DFT results

MgCu₄P₂ (No. 136), under biaxial strain of -1.6% in the (001) plane | DFT (PBEsol) | mean density of states in a window of roughly ±0.4 eV centred on E_F 0.159 states/eV per atom | elastic strain energy 3.694 meV atom⁻¹ | mean biaxial stress (tension positive) -2.853 GPa